Simulation summary

1. AuCu2La6 (Immm): r²SCAN plasma frequency ωp 1.79 eV, RMS Fermi velocity 1.88 ×10⁵ m/s, ρλ 32.1 ×10⁻¹⁶ Ω m², minimum plasma energy ħω_p 1.68 eV, maximum plasma frequency 1.95 eV, figure of merit ρλ along the optimal transport axis 26.8 ×10⁻¹⁶ Ω m²
2. RhMg4 (I4/m): r²SCAN plasma frequency ωp 4.80 eV, RMS Fermi velocity 7.23 ×10⁵ m/s, ρλ 17.0 ×10⁻¹⁶ Ω m², minimum plasma energy ħω_p 4.00 eV, maximum plasma frequency 5.15 eV, figure of merit ρλ along the optimal transport axis 15.3 ×10⁻¹⁶ Ω m²